Computed values

Task: estimate the hybrid DFT (HSE06) result for Zn$_{3}$Mo$_{2}$O$_{9}$ [#11].
Answer: calculated band gap 4.50 eV

Task: estimate the HSE06+D3 result for MnWO4(SeO3) [P21/c].
Answer: calculated band gap 2.78 eV

Q: What does r²SCAN+rVV10 give for La$_{2}$TiS$_{5}$ [#62] (spin polarisation off)?
A: The calculated band gap is 1.03 eV.

Q: What does DFT (r2SCAN) give for MgP2 [Cmc21]?
A: The calculated band gap is 1.18 eV.

Task: estimate the r²SCAN+rVV10 result for MnSi$_{2}$Bi [#2].
Answer: calculated band gap 0.00 eV

Q: What does DFT (r2SCAN) give for Bi$_{4}$IrO$_{9}$ [#1]?
A: The calculated band gap is 0.31 eV.

Q: What does r²SCAN+U give for Fe5Ga2O10 [C2]?
A: The calculated band gap is 0.81 eV.

Q: What does hybrid DFT (HSE06) give for NaSrGeRuO$_{6}$ [#129]?
A: The calculated band gap is 1.86 eV.

Task: estimate the hybrid DFT (HSE06) result for CuMgNi$_{2}$O$_{4}$ [#140].
Answer: calculated band gap 2.48 eV

Q: What does DFT (r2SCAN) give for pyrite-type osmium ditelluride?
A: The calculated band gap is 0.00 eV.

Task: estimate the hybrid DFT (HSE06) result for Ag$_{2}$CdSiSeS$_{3}$ [#8].
Answer: calculated band gap 1.86 eV

Task: estimate the DFT-PBEsol result for NaTi$_{2}$VN$_{4}$ [#166].
Answer: calculated band gap 0.00 eV